DFT results

Sn on C's site in C (space group Fd-3m) was studied in r2SCAN (remark: this charge state isn't settled), where its r_min(Sn–C), charge state q = +1 equals 1.87 Å and its off-centre displacement of the Sn atom at charge +1 equals 0.01 Å.